DFT results

## beta-Ga2O3 (space group C2/m)
HSE06 results
B (HSE06): 182 GPa
shear modulus (HSE06): 80 GPa
HSE06 Young's modulus: 208 GPa
observed: bulk modulus 185 GPa (β, single crystal), shear modulus 88 GPa (β, 298 K, Voigt average of measured single-crystal stiffnesses), Young's modulus 261 GPa (β, single crystal, nanomechanical resonators)

## Ga2GeO5 (space group Pnnm)
r2SCAN results
bulk modulus B: 132 GPa

## HfNbO4 (space group I41md)
r2SCAN results
total magnetic moment per atom: 0.0 μ_B/atom

## orthorhombic Al₂Sr₃Ge₂ (space group Immm)
r2SCAN results
E_f: -0.6 eV/atom

## monoclinic Ta₃ZrLaO₁₁ (space group C2)
derived from G₀W₀@HSE06 results
G0W0 correction to the HSE06 band gap: 0.78 eV

## cubic Zr₂La₂O₇ (space group Fd3̄m)
HSE06 results
theoretical min. direct gap: 5.60 eV

## cubic Ga₂Co₂₁B₆ (space group Fm3̄m)
PBEsol+DMFT at 600 K with a fixed double counting, paramagnetic results
charge gap of the paramagnetic DMFT solution: 0.0 eV
DMFT mass enhancement: 1.75
DMFT Sommerfeld coefficient per mole of formula units: 216.2 mJ/(mol K²)
maximum DMFT instantaneous local moment √⟨m_z²⟩: 1.61 μ_B
largest long-lived local moment along one axis in paramagnetic DMFT: 0.59 μ_B

## orthorhombic NiTiSi
r2SCAN results
E_f: -0.9 eV/atom